Simulation summary

Task: estimate the LDA result for monolayer GeSe in the SnS structure (at +1% biaxial strain, in a form that is relaxed from a start with the two planes slid opposite ways, and the metals close together between the chalcogens, on the polar form's lattice) (remark: not checked against measurements; the gap closes, so it's sensitive to the k-mesh).
Answer: energy relative to the polar phase 149.19 meV per 4-atom cell